First-principles data

compound, space group, functional, shear modulus [GPa], Young's modulus [GPa]
Li3Pd2Ga, I41/amd, DFT-r2SCAN, 21, 57
GdV2O4, Fddd, r2SCAN+U+rVV10, 74, 196
SrCu2Ga, R-3m, DFT-r2SCAN, 28, 73
PrYAl6, P-6m2, DFT-r2SCAN, 45, 112
Y3Pt2Ga9, Immm, r2SCAN+rVV10, 63, 156
Ga8SnGeSb4Te2, P-42m, r2SCAN+rVV10, 32, 80
Cu2ZnSiSe2S2, Pc, DFT-r2SCAN, 35, 91
LiNiPO4, Cmcm, r2SCAN+U, 72, 183